First-principles data

harmonic transition-state theory on optB88-vdW//rev-vdW-DF2 run on the reaction Si2Cl6* → SiCl2SiCl3* + Cl* on Si-terminated Mo3Si(110) precovered with 3.0 CO per nm², 1.35 nm² cell (remark: the same calculation in rev-vdW-DF2 missed its lab check on clean surfaces' barriers; DFT didn't follow the whole path; may be too fast, as any rise to the separated fragments isn't counted) finished: log10 k_fwd (s⁻¹) at 200 °C = 10.2, log10 k_fwd (s⁻¹) at 300 °C = 10.4, log10 k_fwd (s⁻¹) at 400 °C = 10.6
LAK on r²SCAN geometries run on amorphous Ga₂O₃ (a-Ga₂O₃), H atom (of a hydroxyl; nearest O at 0.988 and 1.63 Å; its O has Ga at 1.96 Å (which has 5 O), Ga at 1.99 Å (5 O)) at interstitial H (charge -1; as a hydroxyl; nearest metals Ga at 2.4 Å, Ga at 2.6 Å, Ga at 2.6 Å, Ga at 2.7 Å and Ga at 2.8 Å) (remark: such values missed their lab check, which had only other elements; a learned potential made the glass; metals trap two of the electrons; includes a lasting rearrangement of the glass) finished: ²H C_Q = 0.215 MHz, asymmetry parameter η of the electric field gradient tensor = 0.04
r²SCAN with a full core hole run on a-InGaZnO (In:Ga:Zn = 2:3:1), O atom (neighbours Ga at 1.87 Å (which has 4 O), In at 2.20 Å (6 O), Zn at 2.22 Å (5 O), In at 2.24 Å (6 O)), defect-free, quenched sample 7, 1 eV broadening, energy scale calibrated to ZnO's measured peak (remark: such values missed their lab check; a learned potential made the glass) finished: leading-edge position of the O K-edge XAS at σ_abs = 0.25 Mb = 532.02 eV, intensity-weighted mean energy of the O K-edge absorption (528–548 eV) = 538.28 eV, oxygen K-edge absorption peak energy (1st of 5 peaks) = 533.3 eV, energy position of oxygen K-edge XANES peak 2 of 5 = 535.1 eV, oxygen K-edge NEXAFS peak position (3rd peak out of 5) = 537.1 eV, location of the 4th of 5 maxima in the O K-edge absorption cross-section = 539.6 eV
LAK on r²SCAN geometries run on 4H-SiC (P63mc) with Mg on 6.25% of the C sites (3.0×10²¹ cm⁻³), periodic array of neutral dopants, site beside 4 Si (quasi-cubic), at the undoped r2SCAN lattice, site symmetry 1, no spin-orbit coupling (remark: not checked against measurements; the structure may be peculiar to so small a cell; another form is close in energy, and other methods may prefer it) finished: energy shift of the top of the valence band on doping, with the cores of the host atoms lined up = -0.220 eV, Bloch spectral weight of the VB edge = 76 %, magnesium character of the valence band edge = 0.1 %
RPBE//rev-vdW-DF2 run on reaction H2* → 2 H* on Si-terminated MnP-type RhSi(011) (axes b < a < c) precovered with 12.6 Si per nm², 1.58 nm² cell (remark: the search may have missed a lower arrangement of the layer) finished: activation barrier relative to the adsorbed reactant = 0.72 eV, reverse activation energy relative to the separately adsorbed products = 1.32 eV, Ea,app (from the gas-phase reactant) = 0.74 eV, TS energy shift, covered minus clean surface, gas-referenced = 0.34 eV
DFT (r2SCAN) run on nitrogen volume diffusion in crystalline fcc iridium (remark: this method missed its lab check) finished: migration energy of the N interstitial = 2.26 eV
BEEF-vdW on rescaled rev-vdW-DF2 geometries run on Zr in place of one Co atom 3.0 Å below the Co/Si-terminated CoSi(100) surface (remark: the same calculation in rev-vdW-DF2 missed its lab check on pure metals; the clean slab may be magnetic) finished: E_f(Zr_Co) vs. solid Zr and FM bulk Co = 1.78 eV
PBE0-D3(BJ) on r²SCAN+rVV10 geometries run on non-crystalline TiSi₂O₆, one Ne atom, at one cell's bottleneck, in a ring of 3 Ti, 3 Si and 6 O atoms, centred 2.17 Å from the nearest atom of the undisturbed glass, closest contact Ne to O 2.45 Å (remark: not checked against measurements; a learned potential made the glass) finished: gas permeation barrier, taken as the maximum insertion energy along the easiest path through the glass with respect to the free gas = 0.59 eV, diffusion energy barrier ΔE_diff (top of the easiest pathway through the glass, with the lowest-energy site as zero) = 0.69 eV